Simulation summary

Compound, Symmetry, Theory, Lattice constant a [Å], Lattice constant c [Å], Density [g/cm³], Mean distance to the nearest neighbour [Å]
CsRb₂IrO₄ (cesium rubidium iridium oxide), I4̄m2, HSE06, 6.620, 7.842, 5.412, 2.284